In the lab, MnWO4 (P2/c) shows an ordered moment of 4.42 μB (for Mn). Calculations on wolframite-type manganese tungstate with r2SCAN+rVV10 yield a largest atomic moment of 4.06 μB, a magnetisation of 0.00 T and a lead of parallel spins over the best other order of -25 meV per magnetic atom.